DFT results

| Compound | Space group | Case | Functional | Remark | ΔHf [eV per atom] |
|---|---|---|---|---|---|
| ordered CdS0.5Te0.5 | P3m1 | P3m1 order with 12% unlike pairs | DFT-PBE | doubtful: it includes the strain energy of another functional's geometry | -0.50 |
| Zn4WO7 | F-43m | - | DFT (LDA) | - | -1.90 |
| SnGe3S2Se2 | Imm2 | - | optB88-vdW | - | -0.39 |
| W3Hf2Si10 | C2/m | - | DFT-PBEsol | - | -0.42 |
| Ir2CoNi5Si8 | Pm | - | MACE-MPA-0 (machine-learned potential) | - | -0.56 |
| AgGaSeS | I212121 | - | DFT-PBEsol | - | -0.46 |
| ordered Al0.5Ga0.5As | F-43m | - | DFT-PBE | - | -0.42 |
| ordered Sc0.5Al0.5N | C2/m | - | PET-OMAD-S (machine-learned potential) | - | -1.61 |
| MgZn5O6 | R3 | - | DFT-PBEsol | - | -1.66 |
| PtAgCuTa | Pmmm | - | DFT-r2SCAN | doubtful: it includes the strain energy of another functional's geometry | 0.02 |
| cubic SrVO3 | - | spins ferromagnetic | DFT-r2SCAN | doubtful | -3.06 |
| ordered Cs0.5Rb0.5F | P4/mmm | - | DFT-PBEsol | - | -2.56 |